{"compound": "ordered Sn0.1Si0.9", "space_group": "R3m, No. 160", "method": "HSEsol", "remark": "doubtful: the gap is so narrow that the bands may be inverted", "hole mass (harmonic mean over directions) [m_e]": 0.234}